DFT results

Crystal & Space group & System & Functional & Remark & Result \\
\hline
InGa$_4$Bi(11$\bar{2}$0) surface & P6/mmm, #191 & 4.7 Å thin film & DFT-HSE06 & - & calculated energy gap 0.00 eV \\
CaAuP & P63/mmc & Sn substituting for P, 1 in 8 & r2SCAN0 & doubtful & total magnetic moment per cell 0.000 μ_B; largest local magnetic moment (spin contribution) 0.000 μ_B \\